compound & symmetry & system & functional & remark & result & measured \\
\hline
chalcopyrite zinc tin arsenide & - & (116) facet & r2SCAN & - & surface formation energy 0.74 J/m² & - \\
Mo$_{2}$Ta & I4/mmm & - & r2SCAN & - & V/N 16.3 Å³/atom & - \\
B$_{6}$Mn$_{2}$Y & Immm & transition: Néel & r²SCAN linear response & - & T_N^MFA (linear response) 1172 K; paramagnetic Curie temperature θ$_{p}$ from linear-response theory 426 K; energy width of the spin-wave dispersion from a linear-response (LR) calculation 525 meV; spin-wave velocity v$_{sw}$ from linear-response theory 69.6 km/s & - \\
K$_{2}$Cu(C$_{2}$H$_{3}$O$_{2}$N$_{3}$)$_{2}$·4H$_{2}$O & P2$_{1}$/c & - & r2SCAN & - & bulk modulus B$_{0}$ 21 GPa & - \\
Be$_{15}$Ge$_{16}$InP$_{32}$ & P-4 & - & HSE06 & - & net magnetization 0.00 μB/atom & - \\
orthorhombic chromium vanadate & Cmcm & - & r²SCAN+rVV10 & - & formation enthalpy -2.54 eV atom⁻¹ & - \\
Mo2O5 & I-4 & (110) surface & RPBE & - & DFT-RPBE CO adsorption energy -0.764 eV & - \\
Co$_{4}$FeNi$_{7}$ & P-1 & - & r2SCAN & - & shear modulus μ 104 GPa; Young's modulus E 268 GPa & - \\
1T-zirconium diselenide & - & - & r²SCAN+rVV10 & - & density ρ 5.38 g cm⁻³; E$_{compound}$ − E$_{competing}$ phases -127 meV per atom; atomization energy per atom 5.36 eV atom⁻¹ & density = 5.47 g/cm³, cohesive energy = 5.09 eV per atom (heats of formation) \\
ordered In$_{0.75}$Al$_{0.25}$N & Pmn2$_{1}$ & - & G0W0 with spin-orbit coupling & - & calculated E$_{gap}$ 1.75 eV & - \\
SrSmAlO4 & I4mm & - & r²SCAN+rVV10 & - & V/N 12.0 Å³/atom & - \\
scheelite erbium orthovanadate & - & neutral vanadium vacancy (Vac$_{V}$), in the vanadium-rich limit & r2SCAN & - & ΔE$_{f}$ 13.57 eV & - \\
In2AlP3 & Cc & - & HSE06 & - & calculated direct gap E$_{g}$^dir 2.25 eV & - \\
AsPSnZn & I2$_{1}$2$_{1}$2$_{1}$ & (110) facet & r2SCAN & - & surface formation energy 0.74 J/m² & - \\
rocksalt chromium nitride & - & (100) facet & r²SCAN+rVV10 & the crystal distorts in a learned potential & semilocal EA 3.64 eV; semi-local DFT ionization potential (IP) 3.92 eV & - \\
In$_{3}$O$_{2}$Sr$_{7}$ & I4/mmm & - & r2SCAN & - & specific surface energy of the easiest face in its most favourable termination 0.35 J/m²; work function Φ for the most stable facet and termination 2.95 eV & - \\
CdC$_{6}$O$_{4}$N$_{2}$H$_{2}$ & P2$_{1}$/c & - & HSE06 & - & calculated E$_{gap}$ 3.62 eV & - \\
CaGeMg & Pnma & - & r2SCAN & - & minimum site-exchange energy of two unlike atoms 1.24 eV & - \\
Gd2Mo3O12 & C2/c & (010) surface & r²SCAN+U & - & H$_{2}$O adsorption energy at a metal or metalloid cation site -1.05 eV; NH$_{3}$ adsorption energy at a metal or metalloid cation site -1.12 eV; relative energy of adsorption ΔE$_{ad}$(H$_{2}$O) − ΔE$_{ad}$(NH$_{3}$) at a surface metal or metalloid ion 0.08 eV & - \\
AlCo$_{2}$Ge$_{2}$ & P-3m1 & pair: Al Ge & a learned potential, in random cells that it relaxed and DFT didn't & - & ordering energy ΔE$_{ord}$ from a machine-learned interatomic potential, in cells optimised with that potential and not with DFT -4 meV per atom & - \\
N$_{2}$WY & P-1 & - & r2SCAN & - & formation enthalpy -1.06 eV atom⁻¹ & - \\
GeHoNb & P4/nmm & - & r2SCAN & - & bulk modulus B$_{0}$ 110 GPa & - \\
SrCu2GeS4 & P3221 & - & r²SCAN, of the electrons alone, at long wavelengths & - & refractive index (RI) 2.637; Δn 0.007 & - \\
CsSiTe$_{3}$ & Cc & - & HSE06 & - & calculated E$_{gap}$ 1.94 eV & - \\
AgCdCuSe$_{4}$Sn & I-4 & - & r2SCAN & - & shear modulus μ 17 GPa; Young's modulus E 46 GPa & - \\
Ga$_{20}$O$_{48}$Sc$_{11}$W & P1 & - & r2SCAN & - & density ρ 5.50 g cm⁻³; atomization energy per atom 5.67 eV atom⁻¹ & - \\
NaO$_{4}$V$_{2}$ & C2/c & - & derived from the filling of voids (a learned potential's choice of filling) & - & Li insertion capacity 137 mAh/g & - \\
Hf12Sn3TaO32 & C2 & - & r2SCAN & - & V/N 12.2 Å³/atom & - \\
Ni2GaO4 & Fd-3m & - & r²SCAN, with faces that a learned potential relaxed and DFT didn't & - & E$_{f}$ (5 nm NP, from slabs relaxed by MLIP, not DFT) -1.362 eV atom⁻¹ & - \\
dimagnesium carbide (Mg$_{2}$C) & Fm-3m & - & G0W0 from r²SCAN, before the exciton & - & calculated G0W0 band gap without excitonic effects 1.64 eV & - \\
As$_{3}$LaZn$_{3}$ & Pnma & (112) facet & r²SCAN+rVV10 & - & surface formation energy 0.82 J/m² & - \\
Ba$_{4}$Bi$_{2}$O & I4/mmm & - & r2SCAN & - & density ρ 6.21 g cm⁻³; E$_{compound}$ − E$_{competing}$ phases 6 meV per atom; atomization energy per atom 3.92 eV atom⁻¹ & - \\